- oxygen vacancy in amorphous InGaZnO4, 168-atom sample no. 1: r2SCAN + transition-state theory (remark: a learned potential made the glass; not checked against measurements) log₁₀(D / cm² s⁻¹) at 100 °C for EF = E_CBM, including trapping at q = 0 -22.7, log₁₀(D / cm² s⁻¹) at 200 °C for EF = E_CBM, including trapping at q = 0 -18.2, log₁₀(D / cm² s⁻¹) at 300 °C for EF = E_CBM, including trapping at q = 0 -15.3, log₁₀(D / cm² s⁻¹) at 400 °C for EF = E_CBM, including trapping at q = 0 -13.3